AlFeLa2O6(10-14) surface [R-3], terminated by 2 O over La2FeAlO2; r²SCAN+U; outward shift δz of outer O atoms with respect to mid-slab -0.24 Å
CaNiSiN [P4/nmm], (100) surface, ending in CaNiSiN over CaNiSiN; r2SCAN; outward shift δz of outer Ca atoms with respect to mid-slab -0.16 Å; outward shift δz of outer Ni atoms with respect to mid-slab -0.19 Å; outward shift δz of outer Si atoms with respect to mid-slab 0.15 Å; outward shift δz of outer N atoms with respect to mid-slab -0.18 Å